Simulation summary

MoN$_{2}$Ta (space group P6$_{3}$/mmc) / PET-OMat-S (machine-learned potential) / shear modulus (Hill average) 240.8 GPa / Young's modulus (Hill average) 589.6 GPa / elastic constant C11 628.2 GPa / elastic constant C12 218.2 GPa / elastic constant C13 180.3 GPa / elastic constant C33 803.8 GPa